First-principles data

Calculations on tetragonal scheelite NaO$_4$I (-1.5% biaxial strain in the (001) plane) with DFT-PBE yield a conduction-band effective mass of 0.53 m_0.
With DFT-r2SCAN, we obtain for Pb4Nb2O9 [P-3m1] a conduction-band effective mass of 0.54 m_0.
Calculations on La2ZrN2S2 [P-6m2] with DFT-r2SCAN yield a conduction-band effective mass of 0.39 m_0.
With r²SCAN+D3(BJ), we obtain for ordered In$_2$S$_{1.5}$Se$_{1.5}$ [#10] a conduction-band effective mass of 0.27 m_0.